Computed values

Compound; Space group; Case; Theory; Softest optical mode frequency at q = 0 (negative if unstable) [cm⁻¹]
MgSnN2; R3m; on the lattice of MgGeN2; PBE; 82.71
hexagonal close-packed Pt; -; -; EAM (force field); 56.73
AgScF4; R-3m; -; PBE; 73.11
Si2CO6; C222; -; SevenNet-l3i5 (machine-learned potential); -132.8